According to HSE06, VPb2NaF8 (P-1) has a theoretical E_g of 3.6 eV.